clean tungsten (110) surface, Mo(C6H6)2 adsorbed on a full inhibitor layer of butanethiol (bound by BuSH → C4H9* + S* + ½ H2; 2.7 per nm²), less one molecule per cell,, 1.48 nm² supercell, gas pressure 10 Pa
functional: transition-state theory on rev-vdW-DF2//r2SCAN+rVV10
remark: not checked against measurements; a structure isn't fully relaxed; the inhibitors move aside, over an unknown barrier; with estimated vibrations
log10 θeq of the intact molecule at 250 °C, neglecting reactions: 0.0

second transition state in the aqueous cleavage of the Si-O bond of Si(OH)-O at a bridgehead of the cage Si(OSiH2O)3SiH (a cluster model of SiO2) by water, 3 further explicit waters, in pure water, associative path; at this point: Si-O breaks and 3 H transfers
functional: B3LYP-D4/C-PCM
r(Si–O_leaving): 1.832 Å
unsigned wavenumber of the imaginary mode: 562 cm⁻¹

a-Al₂O₃ (7.2 OH/nm²), tricarbonyl(trimethylenemethane)ruthenium adsorbed on a full inhibitor layer of bis(dimethylamino)dimethylsilane (bound by SiMe2(NMe2)2 + H* → SiC4H12N* + C2H7N; 1.8 per nm²), less one molecule per cell,, simulation cell cross-section 1.11 nm²
functional: transition-state theory on HSE06-D3(BJ)//r2SCAN+rVV10
remark: not checked against measurements; one patch of a glass that a learned potential made; the slab has a lower form; with estimated vibrations
Arrhenius activation energy for molecular desorption (250 °C): 0.73 eV
base-10 logarithm of the rate constant for desorption of the intact molecule in s⁻¹ at 150 °C: 8.8
base-10 logarithm of the rate constant for desorption of the intact molecule in s⁻¹ at 250 °C: 10.5
base-10 logarithm of the rate constant for desorption of the intact molecule in s⁻¹ at 350 °C: 11.6

AlN(101̄0) with NH₂ and H coadsorbed one per site on all first-layer Al and N atoms respectively, band of the wag of NH2 bonded to Al (one mode per cell) at the reacting site after the step N-H* + Hf(NMe2)4 → N-Hf(NMe2)3* + HNMe2, supercell cross-section 0.9 nm²
functional: r2SCAN+rVV10
remark: not checked against measurements; noisy force constants; the product may have lower forms; less sure, as it couples to atoms that were held
per-cell infrared absorption intensity for light polarized normal to the surface: 1.1 km/mol

clean ruthenium (0001) surface, reaction C2H3O2* + H2O → AcOH + OH* at a full inhibitor layer of acetic acid (bound by AcOH → C2H3O2* + ½ H2; 7.6 per nm²), 1.57 nm² supercell, gas pressure 10 Pa
functional: transition-state theory on optB88-vdW//r2SCAN+rVV10
remark: r2SCAN+rVV10 missed its lab check on layers' densities and losses; includes a rearrangement of the surface
log10 of the net turnover frequency in s⁻¹ at 150 °C, neglecting competing reactions: -10.8
log10 of the net turnover frequency in s⁻¹ at 250 °C, neglecting competing reactions: -7.5
log10 of the net turnover frequency in s⁻¹ at 350 °C, neglecting competing reactions: -5.5
log10 of the net turnover frequency in s⁻¹ at 450 °C, neglecting competing reactions: -4.4

low-density amorphous InGaZnO₄ (4.75 g/cm³), O atom (bonded to 2 In and 1 Ga at 1.83 to 2.13 Å), quenched, defect-free, sample ID 8
functional: HSE06 on r2SCAN geometries
remark: such values missed their lab check; a learned potential made the glass
NQCC C_Q for ¹⁷O: 4.59 MHz

amorphous Si₃N₄ with 4.3 NH₂ and 4.3 NH per 100 Å² of surface, tris(acetylacetonato)ruthenium adsorbed, 2.33 nm² supercell, gas pressure 10 Pa
functional: transition-state theory on rev-vdW-DF2//r2SCAN+rVV10
remark: not checked against measurements; one patch of a glass that a learned potential made; the slab has a lower form
log10 θeq of the intact molecule at 250 °C, neglecting reactions: -7.8

amorphous SiO2 with 4.1 OH per nm², Si atom (in a molecule with no bond to the surface; bonded to O and 3 C) of intact adsorbed SiMe3(OEt), coverage 0.69 per nm²
functional: r2SCAN on r2SCAN+rVV10 geometries
remark: one small patch, and a learned potential made the glass; the surface is metastable, as it has a lower form
Bader charge on Si in the ground state: 2.88 e
Bader charge on Si in the core-hole state, including the charge of the hole: 2.16 e
increase in the adsorbate's Bader electron population with the core hole (an overestimate of the charge transfer): 0.06